4H-silicon carbide, V_Si, 4H, hex. Si site, net charge +2, 1E+20 defects/cc, excl. free-carrier scattering by HSE06 (partly with r2SCAN force constants) + T-matrix and Boltzmann transport (remark: the same calculation in r2SCAN missed its lab check on dopants that give free carriers; the defect's scattering is probably a little low; the change in the bonds probably reaches beyond the atoms calculated; from a small supercell, whose images affect the defect strongly; a lower structure may have been missed; this charge state may not be the stable one) → in-plane (⊥ c) lattice thermal conductivity at 300 K 139 W/m-K, lattice contribution to the thermal conductivity in the c direction at 300 K 127 W/m-K